DFT results

crystal & system & method & remark & result \\
\hline
beta-Si3N4 (10-10) (clean surface) & surface Si atom (bonded to 3 N, and to Ru of the adsorbate; 0.5 Å above the adsorbate-free surface's top heavy atom) beside intact adsorbed RuCp2, coverage 0.76 per nm² & PBEsol ΔSCF on r2SCAN+rVV10 geometries & its lab check passed, but had no case like this & Si 2p3/2 core ionization energy (relative to the vacuum level of the surface with no adsorbate, calibrated using one experimental peak) 107.40 eV; ΔE_B(Si 2p3/2) relative to the substrate line 0.13 eV \\
GaN (10-10) face with all top gallium sites singly occupied by OH and all top nitrogen sites singly occupied by hydrogen & Si atom (in C3H9Si; bonded to 3 C, and to O of the surface) of reacted SiMe3Cl (split into C3H10OSi (with OH from the slab, with no bond to the surface) and Cl (on Ga)), coverage 1.01 per nm² & r2SCAN ΔSCF on r2SCAN+rVV10 geometries & its lab check passed, but had no case like this; other products may be lower & Si 2p3/2 core ionization energy (relative to the vacuum level of the surface with no adsorbate, calibrated using one experimental peak) 105.30 eV \\
Si0.5Ge0.5(100)-p(2×2) (clean, asymmetric-dimer model) & surface Si atom (bonded to Si and Ge, and to F and N of the adsorbate; 0.4 Å below the adsorbate-free surface's top heavy atom) beside reacted NF3 (split into FN (on Ge and Si), F (on Si) and F (on Ge)), coverage 0.82 per nm² & HSE06 ΔSCF on r2SCAN+rVV10 geometries & one random arrangement of the alloy; other products may be lower & Si 2p3/2 core ionization energy (relative to the vacuum level of the surface with no adsorbate, calibrated using one experimental peak) 105.53 eV; ΔE_B(Si 2p3/2) relative to the substrate line 1.31 eV \\
hydroxylated (-111) surface of monoclinic HfO2 (2.3 terminal OH/nm², 2.3 bridging OH/nm², 2.3 H2O/nm²) & Si atom (in C4H12NSi; bonded to 2 H and N, and to O of the surface) of the adsorbed product of the step O-H* + SiH2(NEt2)2 → O-SiH2(NEt2)* + HNEt2, coverage 0.76 per nm² & HSE06 ΔSCF on r2SCAN+rVV10 geometries & its lab check passed, but had no case like this; the product may have lower forms & Si 2p3/2 core ionization energy (relative to the vacuum level of the surface with no adsorbate, calibrated using one experimental peak) 105.94 eV \\
W(110)-(2×1) with 0.5 ML of O in threefold hollow sites & Si atom (in C3H9Si; bonded to 3 C, and to O of the surface) of reacted SiMe3Cl (split into C3H9Si (on O) and Cl (on W)), coverage 0.88 per nm² & PBEsol ΔSCF on r2SCAN+rVV10 geometries & its lab check passed, but had no case like this; other products may be lower & Si 2p3/2 core-level binding energy relative to E_F (calibrated against one experimental peak) 100.96 eV \\
bare Si(111), with adatoms and rest atoms (2×2) & surface Si atom (bonded to 3 Si, and to Ga of the adsorbate; 1.1 Å below the adsorbate-free surface's top heavy atom) beside reacted GaMe3 (split into C2H6Ga (on Si) and CH3 (on Si)), coverage 0.65 per nm² & r2SCAN ΔSCF on r2SCAN+rVV10 geometries & its lab check passed, but had no case like this; the real surface's full reconstruction is left out; other products may be lower & Si 2p3/2 core ionization energy (relative to the vacuum level of the surface with no adsorbate, calibrated using one experimental peak) 103.89 eV; ΔE_B(Si 2p3/2) relative to the substrate line -0.18 eV; ΔBE_initial(Si 2p3/2) vs. substrate peak -0.29 eV; Si 2p3/2 final-state shift vs. the substrate line 0.11 eV \\
bare anatase TiO2(101) & Si atom (bonded to H and 3 Cl) of intact adsorbed SiHCl3, coverage 0.86 per nm² & HSE06 ΔSCF on r2SCAN+rVV10 geometries & its lab check passed, but had no case like this; at best metastable, as a reacted form is lower & Si 2p3/2 core ionization energy (relative to the vacuum level of the surface with no adsorbate, calibrated using one experimental peak) 109.04 eV \\
bare NiSi(010), in the setting Pnma, whose b is the shortest axis & surface Si atom (bonded to 4 Ni and Si, and to Hf and I of the adsorbate; 0.1 Å below the adsorbate-free surface's top heavy atom) beside intact adsorbed HfI4, coverage 0.89 per nm² & RPBE ΔSCF on r2SCAN+rVV10 geometries & its lab check passed, but had no case like this; the thin slab distorts; the surface is metastable, as it has a lower form; partly dissociated, with a bond stretched by over 18%; at best metastable, as a reacted form is lower & Si 2p3/2 core-level binding energy relative to E_F (calibrated against one experimental peak) 99.42 eV; ΔE_B(Si 2p3/2) relative to the substrate line -0.26 eV \\